{"formula": "amorphous SiO₂ with 4.1×10¹⁴ OH/cm²", "case": "reaction O-H* + SiH2(NEt2)2 → O-SiH2(NEt2)* + HNEt2 (first ligand exchange), 1.45 nm² surface cell", "xc": "HSE06-D3(BJ)//r2SCAN+rVV10", "remark": "r2SCAN+rVV10 missed its lab check on barriers; a higher saddle may lie on the way; one patch of a glass that a learned potential made", "transition-state energy relative to the adsorbed state [eV]": 0.22, "E_TS − E(separated reactants) [eV]": -1.05, "overall barrier height, largest energy difference between any state and a later, higher one, counting desorption [eV]": 0.27}
{"formula": "Si(001) 2×1 surface without co-adsorbates", "case": "reaction C2H5* → H* + C2H4(g) (β-hydride elimination; the group's β H atom goes to a surface Si atom that is two bonds from its site) at the two atoms of one dimer (Si-C2H5 and Si-H), 2.36 nm² surface cell", "xc": "HSE06-D3(BJ)//r2SCAN+rVV10", "remark": "not checked against measurements; a state with two lone dangling bonds may have a lower, spin-polarized form", "forward activation energy [eV]": 2.06, "ΔE‡_rev (adsorbed products) [eV]": 0.60, "overall barrier height, largest energy difference between any state and a later, higher one, counting desorption [eV]": 2.06}